Calculated properties

According to HSEsol, B5 Cd1 K3 O10 [P21/c] (remark: it relaxed far from the starting structure) has a length of lattice vector a of 7.530 Å, a b lattice parameter of 19.232 Å, a lattice parameter c of 8.381 Å and a lattice angle β of 118.68 degrees.
According to r²SCAN+rVV10, alpha-strontium orthophosphate [R-3m] has a length of lattice vector a of 5.362 Å and a lattice parameter c of 19.746 Å. Measurements on Sr3(PO4)2 (R-3m) find a = 5.389, c = 19.79 Å (rhombohedral, hexagonal axes).